LDA run on TiWCr2C2 in P4mm finished: computed bandgap = 0.00 eV
r2SCAN run on Ti4PtNi3Si4 in Pm, -1.2% biaxial strain in the (001) plane finished: computed bandgap = 0.00 eV
HSE06@PBE run on CsPt2Se3 in R-3m, at 6 GPa finished: computed bandgap = 1.51 eV
HSE06@PBE run on AlTaO4 in C2/m, -1.5% uniaxial strain along [010] finished: computed bandgap = 6.10 eV
HSE06 run on Al2NP in P3m1 finished: computed bandgap = 0.18 eV
HSE06 run on Cd2SSe in R3m finished: computed bandgap = 1.71 eV
PBE0@PBE run on SnSiO4 in C2, at 1.5 GPa finished: computed bandgap = 5.42 eV
r2SCAN run on La2Zr2O7 pyrochlore, +3% uniaxial strain along [001] finished: computed bandgap = 4.44 eV
HSEsol run on ScIn2GaO6 in R3 finished: computed bandgap = 3.88 eV
LDA run on Ru7Cu in P4/mmm finished: computed bandgap = 0.00 eV
LDA (VWN) run on WMo in Cmm2 finished: computed bandgap = 0.00 eV
HSE06@PBE run on Zn2As2O7 in C2/m finished: computed bandgap = 4.10 eV